First-principles data

Al4NP2As (Pmm2) | PET-MAD-S 1.6 (machine-learned potential) | lowest Γ-point phonon frequency excluding acoustic modes (imaginary reported as negative) 109.6 cm^-1
MgCd2HgTe4 (P-42m, tetragonal), at 3 gigapascals | HISS | lowest Γ-point phonon frequency excluding acoustic modes (imaginary reported as negative) 23.42 cm^-1
MoGeO2 (R-3m), -3% uniaxial strain along [11-20], other dimensions held | r²SCAN | lowest Γ-point phonon frequency excluding acoustic modes (imaginary reported as negative) 81.12 cm^-1
WSnS2Se2 (P-3m1, trigonal) | r²SCAN+rVV10 | lowest Γ-point phonon frequency excluding acoustic modes (imaginary reported as negative) 25.66 cm^-1
Fe3Al2Pb (P-6m2, hexagonal) | GGA-PBEsol | lowest Γ-point phonon frequency excluding acoustic modes (imaginary reported as negative) 108.3 cm^-1
LaCoGa5 (P4/mmm, tetragonal) | PET-OMat-S (machine-learned potential) | lowest Γ-point phonon frequency excluding acoustic modes (imaginary reported as negative) 61.65 cm^-1
TiNbC2 (Pmm2, orthorhombic), lattice parameters set to WNbC2 values | HSE06 | lowest Γ-point phonon frequency excluding acoustic modes (imaginary reported as negative) -89.05 cm^-1
Zr3MoSi2 (Fmm2, orthorhombic) | MACE-MPA-0 (machine-learned potential) | lowest Γ-point phonon frequency excluding acoustic modes (imaginary reported as negative) 35.12 cm^-1
LaAuS2 (Pnnm, orthorhombic) | PET-OMat-S (machine-learned potential) | lowest Γ-point phonon frequency excluding acoustic modes (imaginary reported as negative) 35.99 cm^-1
Sc3C2 (R-3m), on the lattice of Sc3N2 | r²SCAN | lowest Γ-point phonon frequency excluding acoustic modes (imaginary reported as negative) 145.1 cm^-1
WPt3Zn2 (P4/mmm, tetragonal) | r²SCAN | lowest Γ-point phonon frequency excluding acoustic modes (imaginary reported as negative) 50.66 cm^-1
Ga4AlAs5 (I-4, tetragonal) | r²SCAN | lowest Γ-point phonon frequency excluding acoustic modes (imaginary reported as negative) 95.09 cm^-1
Y2Ru2Zn (Immm, orthorhombic) | HSEsol | lowest Γ-point phonon frequency excluding acoustic modes (imaginary reported as negative) 111.2 cm^-1
LaScPt2Ga2 (P-3m1, trigonal) | PET-MAD-S 1.6 (machine-learned potential) | lowest Γ-point phonon frequency excluding acoustic modes (imaginary reported as negative) 56.71 cm^-1
CaScZn4 (Pmmm, orthorhombic), under biaxial strain of +2% in the (001) plane | PET-MAD-S 1.6 (machine-learned potential) | lowest Γ-point phonon frequency excluding acoustic modes (imaginary reported as negative) 83.32 cm^-1
WMo3Ru4 (P-6m2) | MACE-MPA-0 (machine-learned potential) | lowest Γ-point phonon frequency excluding acoustic modes (imaginary reported as negative) 42.70 cm^-1
Mo6AlGe (Pm-3, cubic) | HSE06 | lowest Γ-point phonon frequency excluding acoustic modes (imaginary reported as negative) 148.2 cm^-1
Mn4Ni4BiSb3 (P-43m, cubic) | PET-OMat-S (machine-learned potential) | lowest Γ-point phonon frequency excluding acoustic modes (imaginary reported as negative) 87.07 cm^-1
TiTa4 (R-3m, rhombohedral) | LDA | lowest Γ-point phonon frequency excluding acoustic modes (imaginary reported as negative) 98.94 cm^-1
TaNiAs (P63/mmc, hexagonal) | PET-OMat-S (machine-learned potential) | lowest Γ-point phonon frequency excluding acoustic modes (imaginary reported as negative) 68.53 cm^-1
LaAuAs (P63/mmc, hexagonal) | SevenNet-l3i5 (machine-learned potential) (remark: doubtful: it relaxed to a cell whose proportions differ from the given one's by over 8%) | lowest Γ-point phonon frequency excluding acoustic modes (imaginary reported as negative) -46.72 cm^-1
Ba2SrAs2 (P-3m1, trigonal) | SOGGA | lowest Γ-point phonon frequency excluding acoustic modes (imaginary reported as negative) 70.83 cm^-1
Cr3Si-type V3Pt, uniaxial strain ∥ [110]: +0.75% | MEAM (force field) | lowest Γ-point phonon frequency excluding acoustic modes (imaginary reported as negative) 101.4 cm^-1
Nb10SnPb (C2/m, monoclinic), uniaxial strain ∥ [100]: -2.25% | GGA-PBEsol | lowest Γ-point phonon frequency excluding acoustic modes (imaginary reported as negative) 62.46 cm^-1
AgCuF6 (P312, trigonal), shear strain of +1.2% between the [11-20] and [1-100] directions | GGA-PBEsol | lowest Γ-point phonon frequency excluding acoustic modes (imaginary reported as negative) 132.1 cm^-1
WVC2 (Pmm2) | GGA-PBEsol | lowest Γ-point phonon frequency excluding acoustic modes (imaginary reported as negative) 212.0 cm^-1
Pd3Si2 (R-3m), +1.2% biaxial strain in the (0001) plane | MACE-MPA-0 (machine-learned potential) | lowest Γ-point phonon frequency excluding acoustic modes (imaginary reported as negative) 55.65 cm^-1
PtNi5 (P-6m2, hexagonal), lattice parameters set to CoNi5 values | r²SCAN (remark: doubtful: the result may have an error that comes from the set-up or the analysis) | lowest Γ-point phonon frequency excluding acoustic modes (imaginary reported as negative) 45.90 cm^-1
In5GaAsPSb4 (Cm, monoclinic) | PET-MAD-S 1.6 (machine-learned potential) | lowest Γ-point phonon frequency excluding acoustic modes (imaginary reported as negative) 37.04 cm^-1
HgCd5S2Te4 (P3m1) | PET-MAD-S 1.6 (machine-learned potential) | lowest Γ-point phonon frequency excluding acoustic modes (imaginary reported as negative) 15.20 cm^-1 | isotropic average of the lattice thermal conductivity tensor at 300 K 1.267 W/(m·K) | lattice thermal conductivity κ_⊥ (normal to c) at 300 K 1.327 W/(m·K) | lattice thermal conductivity parallel to c (300 K) 1.147 W/(m·K) | κ_l,avg (300 K, no isotope scattering) 1.276 W/(m·K)
Mg2PtPd (Cmmm, orthorhombic) | PET-MAD-S 1.6 (machine-learned potential) | lowest Γ-point phonon frequency excluding acoustic modes (imaginary reported as negative) 61.44 cm^-1
NbWV4 (F-43m, cubic) | GGA-PBEsol | lowest Γ-point phonon frequency excluding acoustic modes (imaginary reported as negative) 163.8 cm^-1